First-principles data

Task: estimate the vdW-DF3-opt2 result for In5Ta4Zn [P4/mmm].
Answer: D(E) averaged from about 0.2 eV below to about 0.2 eV above EF 0.559 states/eV per atom

Task: estimate the r²SCAN result for SrTiH4 [R-3m].
Answer: D(E) averaged from about 0.2 eV below to about 0.2 eV above EF 0.336 states/eV per atom, Voigt–Reuss–Hill shear modulus 39.64 GPa, modulus of elasticity (Hill average) 100.3 GPa, C11 108.2 GPa, C12 49.66 GPa and C13 40.21 GPa

Task: estimate the PBEsol result for Cu2FeNi [P4mm].
Answer: D(E) averaged from about 0.2 eV below to about 0.2 eV above EF 0.688 states/eV per atom, mean Fermi speed 3.806 10⁵ m/s, spin polarisation near the Fermi level -41.96 %, largest local magnetic moment (spin contribution) 2.485 Bohr magnetons, magnetocrystalline anisotropy energy E_MCA (positive favors an easy axis) 0.024 meV/atom and Ku 0.355 MJ/m³

Q: What does r2SCAN+rVV10 give for ordered Mg0.25Zn0.75Co [P4/mmm]?
A: The D(E) averaged from about 0.2 eV below to about 0.2 eV above EF is 0.713 states/eV per atom, the spin polarisation near the Fermi level is -59.72 % and the largest local magnetic moment (spin contribution) is 1.689 Bohr magnetons.

Task: estimate the rVV10 result for CrCu2Fe5 [I4/mmm] (remark: doubtful).
Answer: D(E) averaged from about 0.2 eV below to about 0.2 eV above EF 0.937 states/eV per atom, spin polarisation near the Fermi level -38.91 %, largest local magnetic moment (spin contribution) 1.998 Bohr magnetons, magnetocrystalline anisotropy energy E_MCA (positive favors an easy axis) 0.109 meV/atom, Ku 1.515 MJ/m³ and orbital magnetic moment μL of the most magnetic species 0.044 Bohr magnetons

Q: What does rMS-RPBEl give for V2TiS4Se2 [P3m1]?
A: The D(E) averaged from about 0.2 eV below to about 0.2 eV above EF is 0.278 states/eV per atom, the spin polarisation near the Fermi level is -37.21 % and the largest local magnetic moment (spin contribution) is 1.012 Bohr magnetons.

Task: estimate the r2SCAN-L result for Al3Ge2NiY3 [P-62m].
Answer: D(E) averaged from about 0.2 eV below to about 0.2 eV above EF 0.499 states/eV per atom

Q: What does r²SCAN give for Sc4PdPt2Ga [R-3m] (+0.75% uniaxial strain along [0001])?
A: The D(E) averaged from about 0.2 eV below to about 0.2 eV above EF is 0.517 states/eV per atom, the E(ε) − E(0) is 0.435 meV/atom and the uniaxial stress (+ tensile, − compressive) is 1.087 GPa.

Task: estimate the PBEsol result for YCo [Cmcm] (-3% uniaxial strain along [100], other dimensions held).
Answer: D(E) averaged from about 0.2 eV below to about 0.2 eV above EF 0.854 states/eV per atom, mean Fermi speed 1.743 10⁵ m/s, E(ε) − E(0) 5.859 meV/atom and uniaxial stress (+ tensile, − compressive) -3.257 GPa

Task: estimate the HSE06 result for Al3CoNi2Ru2 [R3m] (+3% strain along [1-100], no Poisson relaxation) (remark: doubtful: the cells may be in different spin or electronic states, so their differences needn't come from the stated change).
Answer: D(E) averaged from about 0.2 eV below to about 0.2 eV above EF 0.244 states/eV per atom, spin polarisation near the Fermi level 0.54 % and largest local magnetic moment (spin contribution) 2.382 Bohr magnetons

Task: estimate the HSE06 result for VCu3 [Fm-3m].
Answer: D(E) averaged from about 0.2 eV below to about 0.2 eV above EF 0.372 states/eV per atom, mean Fermi speed 3.997 10⁵ m/s, Voigt–Reuss–Hill shear modulus 56.23 GPa, modulus of elasticity (Hill average) 150.8 GPa, C11 181.1 GPa and C12 146.7 GPa

Task: estimate the SOGGA result for AgCa4N2Ti [Amm2] (lattice parameters set to Ca4AgSnN2 values).
Answer: D(E) averaged from about 0.2 eV below to about 0.2 eV above EF 0.524 states/eV per atom, spin polarisation near the Fermi level 38.15 % and largest local magnetic moment (spin contribution) 1.662 Bohr magnetons